compound  symmetry  system  theory  remark  substitution energy [eV]
ordered Hg0.25Zn0.75Te  Pmn21, No. 31  Ga substituting for Hg, on 1 of 4 sublattice sites  r²SCAN  doubtful  0.5
La4Pd2Sn5  C2/m  Y substituting for La (15-fold site), 1 in 12  GGA-PBEsol  -  0.2
marcasite-type RuN2  -  Br substituting for N, on 1 of 16 sublattice sites  GGA-PBEsol  -  2.8
Rb3MgH5  I4/mcm  Au substituting for Mg, 1 in 4  PBEsol+D3  doubtful: it includes the strain energy of another functional's geometry  1.3